{"compound": "cubic Si(100)/monoclinic SrNb2O6(010) junction, coincidence cell 2", "method": "r²SCAN+rVV10 with HSE06 band edges", "VBO (Si relative to SrNb2O6) [eV]": 3.39, "CBO (Si relative to SrNb2O6) [eV]": -0.00516}
{"compound": "monoclinic HfTe3(001) contact on monoclinic HfO2(111)", "method": "r²SCAN+rVV10 with HSE06 band edges", "remark": "this method failed a lab check: a barrier's change between two metals on one substrate", "φBn [eV]": 3.29, "φBp [eV]": 2.38}
{"compound": "cubic Ar(100)/tetragonal PdSe(001) junction", "method": "r²SCAN+rVV10 with HSE06 band edges", "VBO (Ar relative to PdSe) [eV]": -5.71, "CBO (Ar relative to PdSe) [eV]": 3.80}
{"compound": "orthorhombic AlGaN2(100) [wurtzite (11-20)]/monoclinic Nb2O5(100) junction", "method": "r²SCAN+rVV10 with HSE06 band edges", "VBO (AlGaN2 relative to Nb2O5) [eV]": 1.02, "CBO (AlGaN2 relative to Nb2O5) [eV]": 1.30}